Simulation summary

Cu3Ti-type Cu₃Sn, (100) surface plane, 4.3 Å film / r²SCAN / electronic density of states near the Fermi level (within about 0.2 eV): 0.485 states/eV per atom